When ordered MgTe0.25S0.75 (space group Amm2) is calculated with PBEsol (remark: doubtful: the cell and its end members may not have kept one structure), the energy relative to the composition-weighted average of MgTe and MgS in their P42/mnm forms is 33.95 meV per atom.